Computed values

## orthorhombic TiTaC (space group Imma), ε_biax = +1.5% in the (001) plane
PBEsol results
longest distance from Ti to its first shell of neighbours: 2.137 Å
strain normal to the (001) plane: -2.858 %

## orthorhombic HfW2TiO8 (space group Cmm2)
PBE results
longest distance from Ti to its first shell of neighbours: 2.143 Å

## orthorhombic ordered Hf0.5Ti0.5O2 (space group Pmn21), ε_biax = -3.6% in the (010) plane
PBEsol results
longest distance from Ti to its first shell of neighbours: 1.985 Å
strain normal to the (010) plane: 2.850 %

## monoclinic ordered TiGe0.5Si1.5 (space group P2/c), ε_biax = +1% in the (001) plane
r2SCAN results
longest distance from Ti to its first shell of neighbours: 3.254 Å
strain normal to the (001) plane: -0.335 %